First-principles data

r²SCAN+D3(BJ) gives MgSiO3 [Pnma] (remark: doubtful: it includes the strain energy of another functional's geometry) a relative energy E_rel (reference: P21/c structure) of 168.7 meV atom⁻¹.

PET-MAD-S 1.6 (machine-learned potential) predicts that ordered Zr0.5Ti0.5Si0.5Ge0.5 [Pmm2] has a volume of 17.1 Å^3/atom.